Calculated properties

Q: What does HSE06 give for the (110) surface plane of SrLa5In4 (space group #123) (thickness t = 11.0 Å)?
A: The calculated band gap is 0.00 eV.

Q: What does PBE0+SOC give for Mg7CdGe4O16 (space group #35) (two dopants in close proximity) (remark: doubtful: it includes the strain energy of another functional's geometry)?
A: The pair interaction energy (negative = attractive) is -0.082 eV.

Task: estimate the HSE06 result for the (010) surface plane of Ta5Sn (space group #65) (thickness t = 13.7 Å).
Answer: workfunction 5.02 eV

Task: estimate the LDA result for the (11-20) surface plane of SrAuBi (space group #186) (thickness t = 9.6 Å).
Answer: workfunction 3.31 eV